Computed values

Compound; Case; Method; Remark; Mean energy of the lowest minority-spin Ti d level in the conduction band (above the valence band edge) [eV]; Bottom of the lowest minority-spin Ti d level in the conduction band (above the valence band edge) [eV]; Top of the lowest minority-spin Ti d level in the conduction band (above the valence band edge) [eV]; Filling of the lowest minority-spin Ti d level in the conduction band [%]; Share on Ti of the lowest minority-spin Ti d level in the conduction band [%]
β-Ga2O3 (space group C2/m) doped with 1.6×10²¹ cm⁻³ Ti (4.17% substitution on the Ga sublattice); periodic array of neutral dopants, site beside 6 O, at the undoped r2SCAN lattice, site symmetry m, no spin-orbit coupling; r2SCAN meta-GGA; "not checked against measurements; dopant states pin the Fermi level, so the carrier count is an estimate"; 4.99; 4.88; 5.14; 0.0; 79